First-principles data

β-Si₃N₄(0001) (6.0 NH₂/nm², 6.0 NH/nm²), N atom (in C2H10N3Si; bonded to 2 H and N) of the adsorbed product of the step N-SiH(NMe2)2* + N2H4 → N-SiH(NMe2)(NHNH2)* + HNMe2 (earlier: SiH(NMe2)3 binds at N-H and loses NMe2 as HNMe2), coverage = 0.67/nm2; r²SCAN ΔSCF on r²SCAN+rVV10 geometries (remark: its lab check passed, but had no case like this; the product may have lower forms); N 1s binding energy (referenced to the vacuum level of the adsorbate-free surface, calibrated to one measured line) 403.79 eV; N 1s core-level shift with respect to the substrate line 3.37 eV; initial-state term of ΔEB(N 1s) relative to the substrate line 2.06 eV; final-state contribution to the N 1s core-level shift relative to the substrate peak 1.31 eV
monoclinic HfO₂(1̄11) hydroxylated to 2.3 bridged and 2.3 terminal OH groups/nm², N atom (in C12H29N3Ta; bonded to 2 C and Ta) of the adsorbed product of the step O-H* + Ta(NtBu)(NEt2)3 → O-Ta(NtBu)(NEt2)2* + HNEt2, coverage = 0.76/nm2; HSE06 ΔSCF on r²SCAN+rVV10 geometries (remark: its lab check passed, but had no case like this; the product may have lower forms); N 1s binding energy (referenced to the vacuum level of the adsorbate-free surface, calibrated to one measured line) 403.06 eV
TaN(100) (cubic, clean, distorted), N atom (bonded to H and 2 C, and to Ta of the surface) of intact adsorbed pyrrole, coverage = 0.65/nm2; PBEsol ΔSCF on r²SCAN+rVV10 geometries (remark: its lab check passed, but had no case like this; the thin slab distorts; the surface is metastable, as it has a lower form; the slab is probably too thin, so it may be 0.4 eV off); N 1s binding energy (referenced to the Fermi level, calibrated to one measured line) 400.08 eV; N 1s core-level shift with respect to the substrate line 1.44 eV